First-principles data

When Yb$_{2}$BaO$_{4}$ (space group Pnma) is calculated with r2SCAN, the barium electric field gradient (V$_{zz}$) is -11.1 ×10²¹ V/m², the Ba-site field-gradient asymmetry parameter is 0.62, the absolute value of the nuclear quadrupole coupling constant of barium is 63.4 MHz and the highest NQR transition frequency for Ba is 33.7 MHz.
When C$_{6}$H$_{7}$BrN$_{2}$O$_{3}$Pb (space group P2$_{1}$/c) is calculated with r2SCAN+rVV10, the lead electric field gradient (V$_{zz}$) is 7.64 ×10²¹ V/m², the Pb-site field-gradient asymmetry parameter is 0.98, the bromine electric field gradient (V$_{zz}$) is 10.9 ×10²¹ V/m², the Br-site field-gradient asymmetry parameter is 0.16, the absolute value of the nuclear quadrupole coupling constant of bromine is 81.1 MHz and the highest NQR transition frequency for Br is 40.7 MHz.
When InTeAt (space group P2$_{1}$/c) is calculated with r2SCAN+rVV10, the astatine electric field gradient (V$_{zz}$) is 123 ×10²¹ V/m² and the At-site field-gradient asymmetry parameter is 0.06.
We ran r2SCAN on AlInCu$_{2}$Pd$_{2}$Ti$_{2}$ (space group P-4m2) and found that its aluminum electric field gradient (V$_{zz}$) is 0.41 ×10²¹ V/m², its Al-site field-gradient asymmetry parameter is 0.00, its absolute value of the nuclear quadrupole coupling constant of aluminum is 1.44 MHz and its highest NQR transition frequency for Al is 0.433 MHz.
When DySI (space group Pmmn) is calculated with r2SCAN+rVV10, the sulfur electric field gradient (V$_{zz}$) is -0.40 ×10²¹ V/m², the S-site field-gradient asymmetry parameter is 0.93, the absolute value of the nuclear quadrupole coupling constant of sulfur is 0.665 MHz, the highest NQR transition frequency for S is 0.377 MHz, the iodine electric field gradient (V$_{zz}$) is -11.0 ×10²¹ V/m² and the I-site field-gradient asymmetry parameter is 0.18.
We ran r2SCAN+rVV10 on Bi$_{2}$Sc$_{2}$La$_{2}$P (space group I4/mmm) and found that its phosphorus electric field gradient (V$_{zz}$) is 2.32 ×10²¹ V/m² and its P-site field-gradient asymmetry parameter is 0.00.
We ran r2SCAN on Zn$_{3}$RhMg$_{2}$ (space group R-3m) and found that its magnesium electric field gradient (V$_{zz}$) is 0.99 ×10²¹ V/m², its Mg-site field-gradient asymmetry parameter is 0.00, its absolute value of the nuclear quadrupole coupling constant of magnesium is 4.75 MHz, its highest NQR transition frequency for Mg is 1.43 MHz, its rhodium electric field gradient (V$_{zz}$) is -3.91 ×10²¹ V/m² and its Rh-site field-gradient asymmetry parameter is 0.00.
We ran r2SCAN on RhHfSr (space group P4/nmm) and found that its strontium electric field gradient (V$_{zz}$) is -0.38 ×10²¹ V/m², its Sr-site field-gradient asymmetry parameter is 0.00, its absolute value of the nuclear quadrupole coupling constant of strontium is 2.78 MHz, its highest NQR transition frequency for Sr is 0.463 MHz, its hafnium electric field gradient (V$_{zz}$) is 16.9 ×10²¹ V/m² and its Hf-site field-gradient asymmetry parameter is 0.00.
When Au$_{4}$Pd$_{3}$Ca$_{2}$ (space group Fmmm) is calculated with r2SCAN, the calcium electric field gradient (V$_{zz}$) is 1.38 ×10²¹ V/m², the Ca-site field-gradient asymmetry parameter is 0.42, the absolute value of the nuclear quadrupole coupling constant of calcium is 1.37 MHz and the highest NQR transition frequency for Ca is 0.287 MHz.
We ran r2SCAN on Cs3GeF7 (space group P4/mbm) and found that its germanium electric field gradient (V$_{zz}$) is 0.58 ×10²¹ V/m², its Ge-site field-gradient asymmetry parameter is 0.94, its absolute value of the nuclear quadrupole coupling constant of germanium is 2.73 MHz and its highest NQR transition frequency for Ge is 0.421 MHz.
We ran r2SCAN on TaNbNiP (space group P21/m) and found that its phosphorus electric field gradient (V$_{zz}$) is 0.65 ×10²¹ V/m² and its P-site field-gradient asymmetry parameter is 0.76.
We ran r2SCAN+rVV10 on RaSb$_{2}$F$_{12}$ (space group C2) and found that its radium electric field gradient (V$_{zz}$) is 7.28 ×10²¹ V/m², its Ra-site field-gradient asymmetry parameter is 0.80, its antimony electric field gradient (V$_{zz}$) is 2.19 ×10²¹ V/m², its Sb-site field-gradient asymmetry parameter is 0.78, its absolute value of the nuclear quadrupole coupling constant of antimony is 28.8 MHz and its highest NQR transition frequency for Sb is 7.90 MHz.
When C$_{7}$H$_{10}$N$_{2}$O (space group Pca2$_{1}$) is calculated with r2SCAN+rVV10, the oxygen electric field gradient (V$_{zz}$) is 15.6 ×10²¹ V/m², the O-site field-gradient asymmetry parameter is 0.98, the absolute value of the nuclear quadrupole coupling constant of oxygen is 9.63 MHz and the highest NQR transition frequency for O is 2.56 MHz.
We ran r2SCAN on ZnCu$_{2}$Sr$_{2}$O$_{2}$S$_{2}$ (space group I4/mmm) and found that its strontium electric field gradient (V$_{zz}$) is -0.018 ×10²¹ V/m², its Sr-site field-gradient asymmetry parameter is 0.00, its absolute value of the nuclear quadrupole coupling constant of strontium is 0.129 MHz, its highest NQR transition frequency for Sr is 0.022 MHz, its copper electric field gradient (V$_{zz}$) is 0.64 ×10²¹ V/m² and its Cu-site field-gradient asymmetry parameter is 0.00.
When Au$_{4}$Ge$_{2}$Bi$_{3}$ (space group P-1) is calculated with r2SCAN, the germanium electric field gradient (V$_{zz}$) is -3.66 ×10²¹ V/m², the Ge-site field-gradient asymmetry parameter is 0.53, the absolute value of the nuclear quadrupole coupling constant of germanium is 17.4 MHz and the highest NQR transition frequency for Ge is 2.83 MHz.
We ran r2SCAN+U on Sr8MgMn6O20 (space group P1) and found that its magnesium electric field gradient (V$_{zz}$) is -2.44 ×10²¹ V/m², its Mg-site field-gradient asymmetry parameter is 0.88, its absolute value of the nuclear quadrupole coupling constant of magnesium is 11.7 MHz and its highest NQR transition frequency for Mg is 3.17 MHz.